Calculated properties

We ran ωB97M-V/C-PCM//B3LYP-D4 on the aqueous cleavage of the Si-N bond of the silicon oxynitride cluster model Si(OSiH3)2(NH2)-NHSiH3 by HF with H3PO4 (3 extra explicit H2O, [preassociated etchant] = 1 M, associative mechanism) (remark: this method missed its lab check) and found that its Gibbs energy of the seventh transition state relative to the separated reactants (Si-N breaks, 25 °C) is -12.9 kJ/mol and its Gibbs energy of the product complex relative to the separated reactants (25 °C) is -67.7 kJ/mol.